Calculated properties

r²SCAN gives an O atom (bonded to 1 In, 1 Ga and 2 Zn at 1.97 to 2.21 Å) in amorphous form of InGaZnO4 (non-defective cell, melt-quench realization 6) (remark: such values missed their lab check; a learned potential made the glass) a nuclear quadrupole coupling constant C_Q of ¹⁷O of 1.46 MHz and an electric-field-gradient (EFG) asymmetry η of 0.49.